Calculated properties

Compound & Case & Theory & Remark & q$_{Bader}$(attacked Sn) [e] & Bader charge q(O) of the leaving atom [e] \\
\hline
vitreous SnO$_2$ & reaction Sn-O + HCl → Sn-Cl + H-O of one molecule with one Sn-O bond, 2.05 Å reactive Sn–O bond, one picked for a low TS, attacked Sn: 5 O neighbours, leaving-group O: 3 Sn neighbours at 106° and 126° to the bond, before molecule arrival & r2SCAN+rVV10 & a learned potential made the glass & 2.50 & -1.26 \\